Calculated properties

Zn₃MgSe₄ (space group P-43m), Sb substitutional on Mg (Sb_Mg), ordered alloy / r2SCAN with HSE06 band edges (remark: the host's gap may be too narrow) / double donor level (2+/+) above Ev: 0.56 eV / double donor level (2+/+) below Ec: 2.07 eV / donor level (+/0) above Ev: 2.07 eV / donor ionization energy (+/0): 0.57 eV / acceptor ionization energy (0/-): 2.51 eV / acceptor level (0/-) below Ec: 0.13 eV
AlGa₇As₈ (space group F-43m), Ir substitutional on Ga (Ir_Ga), ordered compound, not a random alloy, Wyckoff site 4a, 4 × As at d_avg = 2.46 Å / r2SCAN with HSE06 band edges (remark: spin-orbit coupling matters here, and is left out; less sure for a partly filled d or f shell) / donor level (+/0) above Ev: 0.71 eV / donor ionization energy (+/0): 0.78 eV / acceptor ionization energy (0/-): 0.96 eV / acceptor level (0/-) below Ec: 0.53 eV